{"compound": "wurtzite AlN", "space_group": "P6₃mc", "system": "vacancy-Li pair (Vac_N–Li_Al), charge 0, spin 1/2, about Cs symmetry, nucleus: Al with 4 N at 1.88 to 1.91 Å, 3.0 Å from the atom with the most spin, mean of 2 alike", "method": "PBEsol on HSE06 geometries", "quadrupole coupling eQVzz/h of ²⁷Al [MHz]": -2.44, "net spin on the atom (in its Voronoi cell) [electrons]": 0.003}
{"compound": "non-crystalline In–Ga–Zn oxide with [In]:[Ga]:[Zn] = 2:1:3", "system": "Zn atom (bonded to 4 O; 3.27 Å from the defect) at an O vacancy (charge 0; the missing O was bonded to 1 In, 1 Ga and 1 Zn; nearest metals Ga at 1.7 Å, Zn at 1.7 Å, In at 2.2 Å, In at 3.0 Å and Zn at 3.3 Å)", "method": "LAK on r2SCAN geometries", "remark": "such values missed their lab check; a learned potential made the glass", "quadrupole coupling C_Q of ⁶⁷Zn [MHz]": 23.0}
{"compound": "Si-H cleavage, Si(GeH₃)₃-H cluster for SiGe, HF₂⁻ with NH₄⁺, aqueous", "system": "reactants plus 3 explicit H2O, preformed etchant complex conc. 1 M, associative mechanism", "method": "r2SCAN-D4/SMD//B3LYP-D4", "remark": "this method missed its lab check; no saddle was found, so a constrained structure stands in for it", "Gibbs energy of the first transition state relative to the separated reactants (Si-F forms and H transfer, 25 °C) [kJ/mol]": 70.0}
{"compound": "clean α-Al₂O₃(0001)", "system": "In atom (bonded to 3 Cl, and to 3 O of the surface) of intact adsorbed InCl3, coverage 0.73 × 10¹⁴ cm⁻²", "method": "r2SCAN on r2SCAN+rVV10 geometries", "Bader charge of In (ground state) [e]": 1.83, "Bader charge of In (with the core hole, counting its charge) [e]": 2.20, "adsorbate's gain of Bader electrons with the core hole (which overstates the charge transfer)": 0.31}
{"compound": "near-interface oxygen interstitial in SiO₂/Si(001) model 2", "system": "5.7 Å past interface 2 into the amorphous SiO₂, for q = 0 bound to 1 O + 1 Si, for q = -2 bound to 2 Si", "method": "TASK", "remark": "one site in one model; a metastable level in HSE06; the same calculation in HSE06 missed its lab check", "transition level above valence band of Si (0/-1) [eV]": 0.11, "transition level above valence band of Si (-1/-2) [eV]": 0.03}
{"compound": "pseudomorphic Al0.25Ga0.75N on GaN(0001)", "system": "Ga atom (bonded to 3 N at 1.95 to 2.00 Å; 1.9 Å from the defect's centre; 3.5 Å into the GaN from the interface at the Ga face (0001) of GaN) at an N vacancy (charge 0; spin moment 1 μB; 4.2 Å into the GaN from the interface at the Ga face (0001) of GaN) in a stack", "method": "PBEsol ΔSCF on HSE06 geometries", "remark": "atoms' shifts narrowly missed their lab check; one small model of the interface; the alloy is an ordered stand-in", "initial-state part of the Ga 2p shift (relative to the mean line inside the GaN without the defect) [eV]": 0.36, "final-state (screening) part of the Ga 2p shift (relative to the mean line inside the GaN without the defect) [eV]": -0.56}
{"compound": "4H-SiC", "space_group": "P6₃mc", "system": "Ge-B pair (Ge_Si–B_Si), 4H polytype, charge 0, spin 1/2, on the hexagonal site of Si and the hexagonal site of Si, about C1 symmetry, nucleus: B with 3 C at 1.64 to 1.67 Å, part of the defect, 2.42 Å from the atom with the most spin", "method": "HSE06", "remark": "in a test radical the isotropic part was over 25% off the all-electron value", "principal ¹¹B hyperfine value (smallest in size) [MHz]": 1.48, "principal ¹¹B hyperfine value (middle in size) [MHz]": -4.24, "principal ¹¹B hyperfine value (largest in size) [MHz]": -4.36, "core-polarization part of the isotropic ¹¹B hyperfine coupling [MHz]": -0.07}
{"compound": "La₂Si₂O₇ (amorphous)", "system": "reaction Si-O + NH3 → Si-NH2 + H-O of one molecule with one Si-O bond, reaction at Si in 4-fold O coordination, cleaving a representative 1.71 Å bond to O that is linked to 2 Si and 1 La at 88° and 127° to the cleaved bond", "method": "r2SCAN+rVV10", "remark": "this method missed its lab check on reaction energies; a learned potential made the glass; other bonds change too; the search is unsure in glasses with a metal; includes a lasting rearrangement of the glass", "free energy of reaction (each gas at 1 bar, 25 °C) [eV]": 1.63, "free energy of reaction (each gas at 1 bar, 400 °C) [eV]": 2.29, "free energy of reaction (each gas at 1 bar, 900 °C) [eV]": 3.13}
{"compound": "Ir1 O2", "space_group": "P4₂/mnm", "system": "Fe solute, chemical potentials bounded by the elemental phases or spontaneous vacancy formation, competing compounds not considered", "method": "r2SCAN", "remark": "not checked against measurements", "equilibrium activation energy of diffusion as an interstitial, from its most stable site (Ir-rich) [eV]": 3.55, "equilibrium activation energy of diffusion as an interstitial, from its most stable site (O-rich) [eV]": 6.41}
{"compound": "Si1 Ti1", "space_group": "Pnma", "system": "Cu diffusion by exchange with a vacancy, substituting for Ti, with an Ti vacancy partner, cell setting b < c < a, rich conditions bounded by the elemental phases or by spontaneous vacancy formation, other compounds neglected", "method": "PBEsol on r2SCAN geometries", "remark": "the same calculation in r2SCAN missed its lab check; diffusion in real samples may be far faster", "activation energy of diffusion with equilibrium vacancies (Ti-rich) [eV]": 6.35, "activation energy of diffusion with equilibrium vacancies (Si-rich) [eV]": 4.64}
{"compound": "F_O in amorphous In-Ga-Zn-O (In:Ga:Zn = 1:3:2)", "system": "originally fourfold-coordinated O site, 1.84 Å to Ga, 1.98 Å to Zn, 2.01 Å to Ga, 2.16 Å to Zn", "method": "HSE06 (relaxed in HSE06)", "remark": "a learned potential made the glass; not checked against measurements; one site in one model", "Fermi level, counted upwards from the conduction band minimum, at which the ion takes two electrons and parts into a neutral O vacancy and a distant ion (charge +1) [eV]": 0.03}
{"compound": "B on Si's site near the interface of pseudomorphic Si0.75Ge0.25 on Si(001)", "system": "at a depth of 0.7 Å in the Si from interface 1", "method": "HISS", "remark": "one site in one model; shallow levels aren't counted", "stable charge across the gap of Si0.75Ge0.25 [e]": -1}
{"compound": "c-In₂O₃", "system": "vacancy-Mg pair (Vac_In–Mg_In), In sites with 6 O ligands, mean bond length 2.18 Å, and 6 O ligands, mean bond length 2.19 Å, net spin moment 2 μB when the charge is 0 and 1 μB when it is -1", "method": "DD-r2SCAN", "remark": "one vibration describes it poorly; from an extrapolated curve; such values missed their lab check", "Huang Rhys factor (charge -1, from the geometry of charge 0)": 62}
{"compound": "amorphous In-Ga-Zn oxide (In:Ga:Zn = 1:3:6)", "system": "O atom (bonded to 2 Ga and 1 Zn; 3.94 Å from the defect) at interstitial H (charge +1; as a hydroxyl; nearest metals Ga at 2.4 Å, Ga at 2.5 Å, Zn at 2.6 Å, Zn at 2.7 Å and Ga at 2.9 Å)", "method": "HSE06 on r2SCAN geometries", "remark": "such values missed their lab check; a learned potential made the glass", "quadrupole coupling C_Q of ¹⁷O [MHz]": 5.29}
{"compound": "gaseous B(SiH3)Cl2", "system": "name: dichloro(silyl)borane", "method": "binary-encounter-Bethe (BEB) theory on Hartree-Fock orbitals with an ωB97M-V threshold", "remark": "this method missed its lab check", "peak total electron-impact ionization cross section [Å²]": 11.9}
{"compound": "the aqueous cleavage of the Si-H bond of Si-H at a corner of a ten-atom cage cut from silicon and capped with H, as on a (111) face (a cluster model of silicon) by water (helped by H3PO4)", "system": "3 further explicit waters, etchant at 1 mol/L, associative path", "method": "r2SCAN-D4/SMD//B3LYP-D4", "remark": "this method missed its lab check", "Gibbs energy barrier at 25 °C (largest rise from the reactants or any minimum reached first) [kJ/mol]": 134.5, "log10 of the Eyring rate per bond in s⁻¹ (25 °C, 1 mol/L of etchant)": -10.8}
{"compound": "amorphous In-Ga oxide (In:Ga = 1:2)", "system": "O atom (bonded to 1 In and 2 Ga; 3.02 Å from the defect) at interstitial H (charge +1; as a hydroxyl; nearest metals Ga at 2.5 Å, Ga at 2.7 Å, Ga at 2.7 Å, In at 2.7 Å and Ga at 3.3 Å)", "method": "r2SCAN", "remark": "such values missed their lab check; a learned potential made the glass", "quadrupole coupling C_Q of ¹⁷O [MHz]": 3.75, "field-gradient asymmetry η": 0.76}
{"compound": "amorphous SiO₂ surface with an F coverage of 4.1 nm⁻²", "system": "ligand transfer F* + Ga(NMe2)3 → NMe2* + GaF(NMe2)2, which hands NMe2 to a top Si atom (originally bonded to 3 O and 1 F), in-plane supercell area: 1.45 nm2", "method": "RPBE//r2SCAN+rVV10", "remark": "not checked against measurements; one patch of a glass that a learned potential made; other bonds change too; the surface is metastable, as it has a lower form", "reaction energy (from the separated reactants to the separated products) [eV]": -0.01, "reaction energy (from the separated reactants to the adsorbed products, before desorption) [eV]": 0.32, "desorption energy of the gaseous product [eV]": -0.33}
{"compound": "tetragonal phase of ZrO₂ (space group P42/nmc) with Al substituting 12.5% of cation sites, charge-compensating vacancies on 3.12% of O sites, and the dopants grouped together on neighbouring sites", "system": "fully relaxed Zr₂₈Al₄O₆₂ supercell", "method": "r2SCAN+rVV10", "volume per cation site [Å³]": 33.17}
{"compound": "β-Ga2O3", "space_group": "C2/m", "system": "S on O's site next to Zn on Ga's site, charge 0, spin 1/2, on the Ga site with 4 O at a mean 1.84 Å and the O site with 3 Ga at a mean 1.91 Å, about Cs symmetry, nucleus: Ga with 5 O at 1.94 to 2.12 Å and 1 S at 2.32 Å, 2.32 Å from the atom with the most spin, mean of 2 alike", "method": "DD-PBE0 on HSE06 geometries", "remark": "this charge is never the stable one; the isotropic part lacks core polarization", "isotropic ⁶⁹Ga hyperfine coupling a [MHz]": -50.3, "axial ⁶⁹Ga hyperfine coupling b (A∥ = a + 2b) [MHz]": -0.72}
{"compound": "LaAlO₃ (amorphous)", "system": "one Kr atom, diffusion bottleneck in a single cell, its center 1.93 Å from the closest atom of the guest-free glass, closest contact d(Kr–O) = 2.66 Å", "method": "r2SCAN+rVV10", "remark": "a learned potential made the glass; bonds of the glass change", "length of the hop over the barrier [Å]": 0.8, "largest net move of an atom of the glass in the hop over the barrier [Å]": 2.9, "barrier of that single hop from its shallower side (at coarser settings) [eV]": 0.71, "barrier of that single hop from its deeper side (at coarser settings) [eV]": 0.88}
{"compound": "Hf1 O4 Zr1", "space_group": "Pc", "system": "vacancy-W pair (Vac_O–W_Hf), polar orthorhombic phase, Hf and Zr in alternate (001) planes, charge +1, spin 1/2, on the O site with 2 Hf and 2 Zr at a mean 2.19 Å, about C1 symmetry, nucleus: Zr with 7 O at 2.02 to 2.27 Å, 3.44 Å from the atom with the most spin", "method": "HSE06", "remark": "not checked against measurements; the sign means little, as η is near 1", "quadrupole coupling eQVzz/h of ⁹¹Zr [MHz]": -20.0, "field-gradient asymmetry η": 1}
{"compound": "gas-phase Cu(Me-amd) + NH₂ -> Cu(CH₃NC(CH₃)NCH₂) + NH₃", "system": "Me-amd: N,N'-dimethylacetamidinate", "method": "ωB97M-V//ωB97X-D3(BJ)", "remark": "this method missed its lab check on transition metals' reaction enthalpies", "reaction enthalpy at 298 K [kJ/mol]": -112.0, "Gibbs energy of reaction at 100 °C and 1 bar [kJ/mol]": -107.8, "Gibbs energy of reaction at 200 °C and 1 bar [kJ/mol]": -107.1, "Gibbs energy of reaction at 300 °C and 1 bar [kJ/mol]": -106.3, "Gibbs energy of reaction at 400 °C and 1 bar [kJ/mol]": -105.7}
{"compound": "Ru", "space_group": "P63/mmc", "system": "free-standing 0.68 nm thick (11-20) film, 5 atomic layers, with 5 O atoms/nm² adsorbed in an ordered layer on the top face, 300 K, current along [0001]", "method": "RPBE on rescaled r2SCAN geometries", "remark": "not checked against measurements; functionals differ widely on its moments", "ballistic conductance per width [G₀/nm]": 7.66, "ballistic conductance per cross-sectional area [×10¹⁵ S/m²]": 0.868, "ratio to the bulk's ballistic conductance per area": 0.526, "ratio to the bulk's conductivity (at the same constant relaxation time)": 0.191, "share of the ballistic conductance in the majority spin channel [%]": 51, "ratio to the clean film's ballistic conductance (along the same crystal direction)": 0.645}